Q: What does hybrid DFT (HSE06) give for LiSbS2 (space group C2/c)?
A: The calculated direct band gap is 0.79 eV.

Task: estimate the r2SCAN+U result for monoclinic NiB<sub>2</sub>O<sub>4</sub> (space group C2/c, monoclinic).
Answer: calculated direct band gap 4.05 eV

Q: What does DFT-PBE give for monoclinic rubidium samarium telluride (RbSm<sub>5</sub>Te<sub>8</sub>) (space group C2/m, monoclinic) (remark: 4f levels left out)?
A: The calculated direct band gap is 1.08 eV.

Task: estimate the hybrid DFT (HSE06) result for monoclinic CoGeTe (space group P2<sub>1</sub>/c, monoclinic).
Answer: calculated direct band gap 0.99 eV
Experimentally, CoGeTe (orthorhombic, Pbca) has a band gap of 0.6 eV (approximate).

Q: What does hybrid DFT (HSE06) give for orthorhombic BiCdS<sub>2</sub>Cl (space group Pnma, orthorhombic)?
A: The calculated direct band gap is 2.82 eV.

Q: What does hybrid DFT (HSE06) give for trigonal LiAl(CO<sub>3</sub>)<sub>2</sub> (space group P-31c, trigonal)?
A: The calculated direct band gap is 7.06 eV, the crystal density is 2.85 g/cm^3 and the E<sub>hull</sub> (compound itself excluded from the hull) is 14 meV atom⁻¹.

Task: estimate the hybrid DFT (HSE06) result for Cs2PdI6 (space group I4/mmm).
Answer: calculated direct band gap 1.29 eV

Q: What does r2SCANh give for tetragonal magnesium zinc beryllium selenide (Mg<sub>2</sub>ZnBeSe<sub>4</sub>) (space group I-4, tetragonal)?
A: The calculated direct band gap is 3.70 eV, the crystal density is 3.98 g/cm^3 and the E<sub>hull</sub> (compound itself excluded from the hull) is 32 meV atom⁻¹.

Task: estimate the PBE0 result for LiLuO2 (space group Pmmn).
Answer: calculated direct band gap 6.64 eV, crystal density 7.48 g/cm^3 and E<sub>hull</sub> (compound itself excluded from the hull) 44 meV atom⁻¹

Q: What does hybrid DFT (HSE06) give for CuP2 (space group Pca21)?
A: The calculated direct band gap is 1.86 eV and the crystal density is 4.22 g/cm^3.
In the lab, CuP2 (P21/c) shows a density of 4.2 g/cm³.

Q: What does hybrid DFT (HSE06) give for orthorhombic Sc(CN<sub>2</sub>)Br (space group Pmma, orthorhombic)?
A: The calculated direct band gap is 3.27 eV.

Task: estimate the hybrid DFT (HSE06) result for rhombohedral rubidium potassium gold phosphide (Rb<sub>2</sub>KAu<sub>3</sub>P<sub>2</sub>) (space group R-3m, rhombohedral).
Answer: calculated direct band gap 1.83 eV

Task: estimate the hybrid DFT (HSE06) result for orthorhombic NbIBr<sub>3</sub> (space group Immm, orthorhombic).
Answer: calculated direct band gap 1.71 eV

Q: What does hybrid DFT (HSE06) give for rhombohedral PbBiTe<sub>2</sub>Br (space group R3m, rhombohedral)?
A: The calculated direct band gap is 1.68 eV.

Q: What does hybrid DFT (HSE06) give for ilmenite NaSbO<sub>3</sub>?
A: The calculated direct band gap is 4.58 eV.
Measurements on NaSbO3 (R-3) find a band gap of 3.6 eV (ilmenite).

Task: estimate the hybrid DFT (HSE06) result for cubic ruthenium titanium germanide (Ru<sub>2</sub>TiGe) (space group Fm-3m, cubic).
Answer: calculated direct band gap 0.91 eV